Task: estimate the rev-vdW-DF2 result for CdSnO2 (P4mm) (remark: without LO-TO splitting).
Answer: maximum zone-center phonon frequency (no LO-TO splitting) 468 cm-1

Q: What does GLLB-SC give for CdZn3S2Se2 (P3m1) (-2.4% biaxial strain in the (0001) plane)?
A: The harmonic average of the effective mass of holes over crystal directions is 0.422 m_0.

Q: What does DFT (PBEsol) give for Hf4Mo2BN (P-3m1)?
A: The density of states within about 0.2 eV of the Fermi energy is 0.925 states/eV per atom.

Q: What does PET-OMat-S (machine-learned potential) give for Pd5PtGeSi2 (Amm2)?
A: The lowest ω_opt(Γ) (< 0 if imaginary) is 54.83 cm-1.

When S (orthorhombic (rhombic), Fddd) is measured, the highest zone-centre phonon is 473 cm⁻¹ (polycrystal, 300 K, Raman-active Ag internal mode, Raman scattering).
Task: estimate the DFT (PBE) result for S (P3221) (remark: without LO-TO splitting).
Answer: maximum zone-center phonon frequency (no LO-TO splitting) 488 cm-1

As measured, AlN (P63mc) has a bulk modulus of 207.9 GPa (hexagonal).
Q: What does DFT (LDA) give for wurtzite AlN (P63mc)?
A: The bulk modulus is 203 GPa.

Task: estimate the DFT (LDA) result for CaF2-type CoSi2.
Answer: density of states within about 0.2 eV of the Fermi energy 0.344 states/eV per atom and average vF 7.518 10⁵ m/s

Q: What does SevenNet-0+D3(BJ) (machine-learned potential) give for W4S5Te3 (P3m1)?
A: The mean atomic volume is 19.9 A^3/atom.

Task: estimate the DFT (LDA) result for SnZnS2 (Pm).
Answer: mean atomic volume 22.4 A^3/atom

Task: estimate the DFT (r2SCAN) result for Zr2MoN3 (Immm) (at 12 GPa).
Answer: density of states within about 0.2 eV of the Fermi energy 0.371 states/eV per atom

Q: What does DFT (PBE) give for TiSiO4 (Cmmm) (+1% biaxial strain in the (001) plane, other dimensions held)?
A: The CBM effective mass is 0.81 m_0.

Task: estimate the DFT (PBE) result for Sc2AsPO8 (I-4m2) (+2% uniaxial strain along [100]).
Answer: cell length c 5.973 Å, density ρ 3.861 g/cm3, average nearest-neighbor distance 1.731 Å, shortest P–X distance (X in the first shell) 1.558 Å, maximum first-shell P–neighbour separation r_max 1.562 Å and mean lateral strain ε_lat -0.333 %

Q: What does DFT (r2SCAN) give for NiWO3F2 (Cmcm)?
A: The net magnetic moment μ is 0.00 Bohr magnetons per atom.

Q: What does LAK give for ZrNbO4 (P-4m2) (remark: doubtful: it includes the strain energy of another functional's geometry)?
A: The formation enthalpy is -3.20 eV/atom.

Task: estimate the DFT (PBE) result for BaSrPd4As4 (C2/m).
Answer: formation enthalpy -0.76 eV/atom

Task: estimate the DFT (r2SCAN) result for In2AlP2As (P3m1).
Answer: bulk modulus 71 GPa